Simulation summary

wurtzite AlN with Sc on 25% of the cation sites, (0001) film at +2% biaxial strain, one quasi-random Al36Sc12N48 cell, uniform polarization reversal through the layered hexagonal structure by LDA (remark: not checked against measurements) => switching barrier Eb 111.6 meV per formula unit, energy of the switched state referenced to the as-built state, dopants staying on the same sites 3.3 meV per formula unit
isolated neutral Mn–La atom pair, head-on approach along the lowest potential curve found, at the stated c.m. energy by scalar-relativistic MP2 (remark: not checked against measurements; far from CCSD(T), as second order isn't enough) => minimum interatomic separation R_min in a collision at 1 eV 1.527 angstrom, minimum interatomic separation R_min in a collision at 3 eV 1.504 angstrom, minimum interatomic separation R_min in a collision at 10 eV 1.424 angstrom, minimum interatomic separation R_min in a collision at 30 eV 1.279 angstrom